According to EAM (force field), Co$_{4}$FePt$_{3}$ (I4/mmm, No. 139) has a lowest optical-branch frequency at the BZ center (negative for an imaginary mode) of 56.29 cm⁻¹.
According to PET-OMat-S (machine-learned potential), MnFe$_{2}$Ni$_{3}$ (Pmma, No. 51) has a lowest optical-branch frequency at the BZ center (negative for an imaginary mode) of 108.6 cm⁻¹.
At the DFT-PBE level, Ga$_{2}$AlPAs$_{2}$ (P3m1, No. 156) (biaxial ε$_{∥}$ = +1%, (0001) plane) shows a lowest optical-branch frequency at the BZ center (negative for an imaginary mode) of 60.42 cm⁻¹.
According to MACE-MPA-0 (machine-learned potential), ordered In$_{0.25}$Ga$_{0.25}$Al$_{0.5}$N (P3m1, No. 156) has a lowest optical-branch frequency at the BZ center (negative for an imaginary mode) of 86.08 cm⁻¹.
At the PET-OMAD-S (machine-learned potential) level, ordered Sn$_{0.5}$Ge$_{0.5}$O$_{2}$ (I-4m2, No. 119) shows a lowest optical-branch frequency at the BZ center (negative for an imaginary mode) of 144.7 cm⁻¹.
At the SevenNet-l3i5 (machine-learned potential) level, Gd2NClI2 (P-4m2) shows a lowest optical-branch frequency at the BZ center (negative for an imaginary mode) of -180.6 cm⁻¹.
At the GFN1-xTB (tight binding) level, CuPt-ordered GaP$_{0.5}$As$_{0.5}$ (under uniaxial strain of +1.5% in the [11-20] direction) shows a lowest optical-branch frequency at the BZ center (negative for an imaginary mode) of 58.29 cm⁻¹.
According to DFT-PBEsol, KCuH$_{3}$ (I4/mcm, No. 140) (under uniaxial strain of +1.2% in the [110] direction) (remark: doubtful: the cells may differ in a second way, such as a distortion that only some of them made, so their differences needn't come from the stated change) has a lowest optical-branch frequency at the BZ center (negative for an imaginary mode) of 79.90 cm⁻¹.
At the DFT-PBE level, Mg$_{2}$AgGe (F-43m, No. 216) shows a lowest optical-branch frequency at the BZ center (negative for an imaginary mode) of 69.35 cm⁻¹.
At the PET-OMAD-S (machine-learned potential) level, In$_{5}$P$_{2}$AsN$_{2}$ (Cm, No. 8) shows a lowest optical-branch frequency at the BZ center (negative for an imaginary mode) of 49.94 cm⁻¹.
According to MACE-MPA-0 (machine-learned potential), Ir$_{6}$AgNi (P-6m2, No. 187) has a lowest optical-branch frequency at the BZ center (negative for an imaginary mode) of 67.97 cm⁻¹.
According to PET-OMat-S (machine-learned potential), marcasite FeTe2 (Pnnm) (+1% uniaxial strain along [010]) has a lowest optical-branch frequency at the BZ center (negative for an imaginary mode) of 108.9 cm⁻¹.
At the DFT-r2SCAN level, strontium diazenide (I4/mmm, No. 139) shows a lowest optical-branch frequency at the BZ center (negative for an imaginary mode) of 247.8 cm⁻¹.
At the DFT-PBE level, ordered In$_{0.5}$Ga$_{0.5}$Sb (P3m1, No. 156) (biaxial ε$_{∥}$ = -1%, (0001) plane) shows a lowest optical-branch frequency at the BZ center (negative for an imaginary mode) of 31.03 cm⁻¹.
According to DFT (LDA), ordered Ga$_{0.5}$In$_{0.5}$As$_{0.5}$Sb$_{0.5}$ (R3m, No. 160) (under uniaxial strain of +4.5% in the [0001] direction) has a lowest optical-branch frequency at the BZ center (negative for an imaginary mode) of 47.48 cm⁻¹.
At the PET-OMat-S (machine-learned potential) level, NiCo$_{2}$Te$_{4}$ (Fd-3m, No. 227) shows a lowest optical-branch frequency at the BZ center (negative for an imaginary mode) of 82.94 cm⁻¹.
At the GFN1-xTB (tight binding) level, SnSi$_{5}$ (C2/m, No. 12) shows a lowest optical-branch frequency at the BZ center (negative for an imaginary mode) of 46.85 cm⁻¹.
At the MACE-MPA-0+D3(BJ) (machine-learned potential) level, ordered In$_{0.5}$Al$_{0.5}$P$_{0.5}$Sb$_{0.5}$ (R3m, No. 160) (under uniaxial strain of +1% in the [11-20] direction) shows a lowest optical-branch frequency at the BZ center (negative for an imaginary mode) of 49.01 cm⁻¹.
At the DFT-PBE level, O3-NaScO$_{2}$ (under uniaxial strain of +2.4% in the [0001] direction) shows a lowest optical-branch frequency at the BZ center (negative for an imaginary mode) of 145.9 cm⁻¹.
According to DFT-PBEsol, GaAlSb2 (P-4m2) has a lowest optical-branch frequency at the BZ center (negative for an imaginary mode) of 52.25 cm⁻¹.
According to DFT-PBE, beta-NiZn (Pm-3m, No. 221) (under uniaxial strain of -1.2% in the [001] direction) has a lowest optical-branch frequency at the BZ center (negative for an imaginary mode) of 233.5 cm⁻¹.
At the DFT-PBE level, pyrite-type MgTe2 (Pa-3) (+1.5% biaxial strain in the (111) plane, other dimensions held) shows a lowest optical-branch frequency at the BZ center (negative for an imaginary mode) of 55.13 cm⁻¹.
According to GFN1-xTB (tight binding), hcp Rh (P63/mmc) has a lowest optical-branch frequency at the BZ center (negative for an imaginary mode) of 90.45 cm⁻¹.
At the GFN1-xTB (tight binding) level, ordered Ga$_{0.2}$Al$_{0.8}$As (R3m, No. 160) shows a lowest optical-branch frequency at the BZ center (negative for an imaginary mode) of 36.34 cm⁻¹.
At the PET-MAD-S 1.6 (machine-learned potential) level, rubidium telluride (Fm-3m, No. 225) (fixed Rb$_{2}$Se cell) shows a lowest optical-branch frequency at the BZ center (negative for an imaginary mode) of 92.12 cm⁻¹.
According to rigid-ion Morse (force field), ordered MgSn$_{0.5}$Si$_{0.5}$O$_{3}$ (R3, No. 146) has a lowest optical-branch frequency at the BZ center (negative for an imaginary mode) of 186.0 cm⁻¹.
At the DFT-PBEsol level, L12 Au$_{3}$Ni (8 GPa) shows a lowest optical-branch frequency at the BZ center (negative for an imaginary mode) of 102.0 cm⁻¹.
According to DFT-PBE, α-Ti (P63/mmc) has a lowest optical-branch frequency at the BZ center (negative for an imaginary mode) of 133.4 cm⁻¹.
According to rVV10, ZrSnS4 (P-3m1) has a lowest optical-branch frequency at the BZ center (negative for an imaginary mode) of 28.03 cm⁻¹.
At the DFT-PBEsol level, MoSi2-type Au$_{2}$Al (4 GPa) shows a lowest optical-branch frequency at the BZ center (negative for an imaginary mode) of 99.00 cm⁻¹.
According to DFT-PBEsol, ordered Sn$_{0.25}$Si$_{0.75}$O$_{2}$ (C2/m, No. 12) (biaxial ε$_{∥}$ = -2%, (010) plane) has a lowest optical-branch frequency at the BZ center (negative for an imaginary mode) of 165.8 cm⁻¹, a relative permittivity ε$_{r}$ (electronic contribution, averaged over directions) of 3.733 and an isotropically averaged refractive index n(λ → ∞) of 1.932.
According to SevenNet-0 (machine-learned potential), B1 scandium antimonide (under uniaxial strain of +2% in the [001] direction) has a lowest optical-branch frequency at the BZ center (negative for an imaginary mode) of 119.2 cm⁻¹.